First-principles data

crystal  case  method  remark  ΔE_uptake of the ligand [eV]
α-AlF3(11-20)  reaction AlBr2* + F* + SiBr4(g) → AlBr3* + SiFBr3(g) at a top Al atom (originally bonded to 5 F), surface area of 1.39 nm² per cell  r²SCAN+rVV10  not checked against measurements; a state may be metastable  0.10